First-principles data

Compound; Symmetry; System; Theory; Remark; Result; lab value
gamma-TiAl; P4/mmm; Si substituting for Al, 1 in 16; r2SCAN meta-GGA; -; DOS near EF (about ±0.4 eV) 0.760 states/eV per atom; -
Ga₄SSe₂Te; P3m1; neutral tellurium-site vacancy, 32-atom cell, chemical potentials of the pure elements; PBE+D3(BJ); doubtful; energy of formation 1.70 eV; -
CGe₃; P3m1; (112̄0) facet, 7.2 Å slab; PET-MAD-S 1.6 (machine-learned potential); -; γ_surf 0.72 J m⁻²; -
ordered Ge₀.₂₅Si₀.₇₅O₂; P2/m; -; rigid-ion Morse (force field); -; volume 8.6 Å^3/atom; -
Al₄CdO₈Zn; Amm2; -; GGA-PBEsol; doubtful; harmonic mean of the directional hole effective masses 1.868 m0; -
Br₉CsRb₂Sn₃; P3̄m1; -; rSCAN; -; calculated bandgap 0.80 eV; -
CdZnF4; Cmmm; (010) surface, 14.0 Å film; r2SCAN meta-GGA; -; conduction band minimum below the vacuum level 5.09 eV; -
YB4; P4/mbm; (100) surface, 10.5 Å film; DFT-LDA; -; vacuum work function 4.02 eV; YB4 (phase not stated): work function 3.45 eV (1890 K, effective work function, approximate, thermionic emission)
Au; -; (111) facet, 7.0 Å slab; rSCAN; doubtful; DOS near EF (about ±0.2 eV) 0.279 states/eV per atom; -
Br₂CuLi; Pmn2₁; (100) facet, 4.0 Å slab; GGA-PBEsol; -; ionization potential (IP) 5.37 eV; -
ordered Ge₀.₆₂₅Si₀.₃₇₅; P3m1; -; DFT-LDA; -; "calculated width of the largest electronic gap close to EF 0.305 eV; calculated HOMO-LUMO energy gap ΔEHL 0.305 eV"; -
N₃NbTiZr; Imm2; (010) facet, 4.4 Å slab; WC; doubtful: it includes the strain energy of another functional's geometry; γ_surf 1.63 J m⁻²; -